First-principles data

TASK predicts that trigonal VRu2WN4 [P3m1, #156] has a density of states N(E) averaged over approximately EF ± 0.2 eV of 0.659 states/eV per atom.

vdW-DF3-opt2 gives monoclinic NiTa2Ge2 [C2/m, #12] a density of states N(E) averaged over approximately EF ± 0.2 eV of 0.261 states/eV per atom.

PBEsol+SOC gives tetragonal ordered Fe3Si0.5Ge0.5 [P4/mmm, #123] (opposite spins on successive (100) layers) a density of states N(E) averaged over approximately EF ± 0.2 eV of 1.171 states/eV per atom, a largest local spin magnetic moment μ_spin of 2.735 μ_B, a largest magnitude of the atomic orbital moment μL of 0.053 μ_B and a total energy with respect to the ferromagnetically initialised solution of 104.6 meV per Fe atom.

WC predicts that cubic barium titanium selenide [Pm-3m, #221] has a density of states N(E) averaged over approximately EF ± 0.2 eV of 0.381 states/eV per atom.

PBEsol predicts that TiWIrCu [Pm] (on the lattice of TiWNiCu) has a density of states N(E) averaged over approximately EF ± 0.2 eV of 0.642 states/eV per atom.

PBEsol predicts that YHfFe2CGe2 [Cm] (at 7.5 GPa) has a density of states N(E) averaged over approximately EF ± 0.2 eV of 0.496 states/eV per atom.

r²SCAN gives trigonal W2TiSi2C5 [P3m1, #156] (remark: doubtful: the average over energy may be far from the value at the Fermi level itself, and can even change the other way) a density of states N(E) averaged over approximately EF ± 0.2 eV of 0.455 states/eV per atom.

optPBE-vdW predicts that cubic trisilver phosphate [P-43m, #215] has a density of states N(E) averaged over approximately EF ± 0.2 eV of 0.079 states/eV per atom.